Simulation summary

LDA gives the orthorhombic PVZr(001) surface [No. 62] (7.8 Å thick film) an electron work function of 3.60 eV.